compound & case & functional & remark & initial-state Mo 3d binding energy shift due to the defect, for a single atom 3.2 Å from the defect centre [eV] & initial-state S 2p binding energy shift due to the defect, for a single atom 4.0 Å from the defect centre [eV] & initial-state Mo 3d binding energy shift due to the defect, for a single atom 4.1 Å from the defect centre [eV] & initial-state ΔBE(S 2p) due to the defect (single atom, lower ΔBE of 2 site types 4.1 Å from defect center) [eV] & defect-induced initial-state S 2p binding-energy shift for one atom 4.1 Å from the defect center (higher-valued of 2 site types at that distance) [eV] & initial-state Mo 3d binding energy shift due to the defect, for a single atom 4.6 Å from the defect centre [eV] \\
\hline
amorphous SiO2 on monolayer MoS2 & S vacancy with added 2 F (charge -1; spin moment 1 μB; 0.7 Å into the monolayer MoS2 from the interface; nearest its centre are F at 1.6 Å, S at 2.0 Å and O at 2.1 Å) in a stack & PBEsol on HSE06+D3(BJ) geometries & atoms' shifts narrowly missed their lab check; one small model of the interface; includes a wider rearrangement of the stack; atoms move off their sites & -0.06 & -0.28 & -0.73 & -0.46 & -0.37 & -0.33 \\